Ca2 Ir2 Ni1 in Immm, no. 71, (100) surface plane, film thickness 10.8 Å by PBEsol (remark: doubtful) -> density of states within about 0.2 eV of the Fermi level 0.812 states/eV per atom
Fe1 Ga1 Hf1 Ru1 in F-43m, no. 216 by SOGGA -> density of states within about 0.2 eV of the Fermi level 1.004 states/eV per atom, mean Fermi velocity 2.155 10⁵ m/s, spin polarisation near the Fermi level -76.91 %, largest spin moment on one atom 0.852 μB
ZrMoGe in Pnma, (100) surface, 7.0 Å film by r2SCAN -> density of states within about 0.2 eV of the Fermi level 0.680 states/eV per atom
Ir3 Ti1 in P6_3/mmc, no. 194, (0001) surface plane, film thickness 8.8 Å by HSE06 -> density of states within about 0.2 eV of the Fermi level 0.680 states/eV per atom
P1 S1 U1 in P4/nmm, no. 129, (100) surface plane, film thickness 11.1 Å by r2SCAN -> density of states within about 0.2 eV of the Fermi level 0.682 states/eV per atom, spin polarisation near the Fermi level 85.01 %, largest spin moment on one atom 2.328 μB
Ag2 Au3 In1 in Pmmn, no. 59, (100) surface plane, film thickness 9.6 Å by r2SCAN+SOC -> density of states within about 0.2 eV of the Fermi level 0.322 states/eV per atom
Ag1 Al1 Au2 in P4/mmm, no. 123 by HSE06 -> density of states within about 0.2 eV of the Fermi level 0.206 states/eV per atom
Ru1 Si3 Sr1 in I4mm, no. 107, (100) surface plane, film thickness 6.3 Å by HSE06 -> density of states within about 0.2 eV of the Fermi level 0.342 states/eV per atom
Ba2 Bi2 Sn1 in Immm, no. 71, (001) surface plane, film thickness 10.2 Å by PBEsol -> density of states within about 0.2 eV of the Fermi level 0.531 states/eV per atom
Sc3Ag2Ga4 in C2/m, (001) surface, 21.8 Å film by HISS -> density of states within about 0.2 eV of the Fermi level 0.337 states/eV per atom
Rh3 Ti1, (111) slab, approximately 13 Å thick, with Zn on the outermost Rh sites by HSE06 -> density of states within about 0.2 eV of the Fermi level 0.405 states/eV per atom
Fe3 Ir8 in C2/m, no. 12, (100) surface plane, film thickness 8.1 Å by r2SCAN -> density of states within about 0.2 eV of the Fermi level 0.937 states/eV per atom, spin polarisation near the Fermi level 3.25 %, largest spin moment on one atom 3.190 μB
Al2 Ca2 Ga1 in C2/m, no. 12, (010) surface plane, film thickness 6.7 Å by r2SCAN -> density of states within about 0.2 eV of the Fermi level 0.438 states/eV per atom
MoRuAl in I4mm by PBEsol -> density of states within about 0.2 eV of the Fermi level 0.512 states/eV per atom, mean Fermi velocity 4.413 10⁵ m/s, shear modulus (Hill average) 124.6 GPa, Young's modulus (Hill average) 317.1 GPa, elastic constant C11 390.7 GPa, elastic constant C12 129.2 GPa
Mg5Y in P4/mmm, (101) surface, 10.0 Å film by LDA -> density of states within about 0.2 eV of the Fermi level 0.824 states/eV per atom
Sn4 Sr3 Zn2 in C2/m, no. 12 by LDA -> density of states within about 0.2 eV of the Fermi level 0.252 states/eV per atom
HfZr2TiN4 in C2/m, (010) surface, 4.7 Å film by r2SCAN -> density of states within about 0.2 eV of the Fermi level 0.596 states/eV per atom
Pd2AgSb in Fm-3m by mBEEF -> density of states within about 0.2 eV of the Fermi level 0.457 states/eV per atom, mean Fermi velocity 6.921 10⁵ m/s
TaNbC2 in R3m, (11-20) surface, 4.6 Å film by N12 -> density of states within about 0.2 eV of the Fermi level 0.511 states/eV per atom
Cr1 Hf2 N4 Ti1 in I-4m2, no. 119, (100) surface plane, film thickness 8.8 Å by WC -> density of states within about 0.2 eV of the Fermi level 0.349 states/eV per atom, spin polarisation near the Fermi level 16.03 %, largest spin moment on one atom 3.435 μB
Ni1 Pt1 Zn3 in C2/c, no. 15 by HSE06 -> density of states within about 0.2 eV of the Fermi level 0.232 states/eV per atom
Cd4S3Se in C2/m by BEEF-vdW -> density of states within about 0.2 eV of the Fermi level 0.081 states/eV per atom
Cu1 Ga1 La1 in P-62m, no. 189 by r2SCAN+SOC -> density of states within about 0.2 eV of the Fermi level 0.537 states/eV per atom
hexagonal C40 TiSi2, (11-20) surface plane, film thickness 3.9 Å by vdW-DF2 -> density of states within about 0.2 eV of the Fermi level 0.800 states/eV per atom